First-principles data

Formula	Case	Functional	Remark	Result
a free-standing (010) film of 5 cation layers cut from polar orthorhombic (Pmn21) HfO2	indexed on a 3.4 × 5.1 × 3.8 Å cell, bare	r²SCAN+rVV10	not checked against measurements	mean cation Bader charge in cation layer 1 (counted from the face with the higher vacuum level) 2.60 e; mean cation Bader charge in cation layer 2 (counted from the face with the higher vacuum level) 2.65 e; mean cation Bader charge in cation layer 3 (counted from the face with the higher vacuum level) 2.65 e; mean cation Bader charge in cation layer 4 (counted from the face with the higher vacuum level) 2.64 e; mean cation Bader charge in cation layer 5 (counted from the face with the higher vacuum level) 2.55 e
free-standing Hf0.5Zr0.5O2 slab (parent phase: monoclinic P21/c, orientation: (010), cation layers: 5)	Hf planes alternating with Zr planes, no capping or adsorbates	r²SCAN+rVV10	not checked against measurements; it may have no barrier to the lower form; only metastable	mean cation Bader charge in cation layer 1 (counted from the face with the higher vacuum level) 2.62 e; mean cation Bader charge in cation layer 2 (counted from the face with the higher vacuum level) 2.65 e; mean cation Bader charge in cation layer 3 (counted from the face with the higher vacuum level) 2.66 e; mean cation Bader charge in cation layer 4 (counted from the face with the higher vacuum level) 2.66 e; mean cation Bader charge in cation layer 5 (counted from the face with the higher vacuum level) 2.57 e
free-standing ZrO2 slab (parent phase: monoclinic P21/c, orientation: (011), cation layers: 8)	clean surface, 2×1 supercell	r²SCAN+rVV10	not checked against measurements	mean cation Bader charge in cation layer 1 (counted from the surface, mean of both faces) 2.60 e; mean cation Bader charge in cation layer 2 (counted from the surface, mean of both faces) 2.66 e; mean cation Bader charge in cation layer 3 (counted from the surface, mean of both faces) 2.67 e; mean cation Bader charge in cation layer 4 (counted from the surface, mean of both faces) 2.67 e
5-cation-layer free-standing (001) slab of C2/m θ-Al2O3	clean slab, indexed to a 11.8 × 2.9 × 5.6 Å bulk cell	r²SCAN+rVV10	not checked against measurements	mean cation Bader charge in cation layer 1 (counted from the face with the higher vacuum level) 2.48 e; mean cation Bader charge in cation layer 2 (counted from the face with the higher vacuum level) 2.50 e; mean cation Bader charge in cation layer 3 (counted from the face with the higher vacuum level) 2.50 e; mean cation Bader charge in cation layer 4 (counted from the face with the higher vacuum level) 2.50 e; mean cation Bader charge in cation layer 5 (counted from the face with the higher vacuum level) 2.48 e
suspended 6-cation-layer-thick TiO2 membrane cut parallel to the (001) plane of anatase (I41/amd)	uncapped, biaxial strain: -2%	r²SCAN+rVV10	not checked against measurements	mean cation Bader charge in cation layer 1 (counted from the surface, mean of both faces) 2.29 e; mean cation Bader charge in cation layer 2 (counted from the surface, mean of both faces) 2.36 e; mean cation Bader charge in cation layer 3 (counted from the surface, mean of both faces) 2.36 e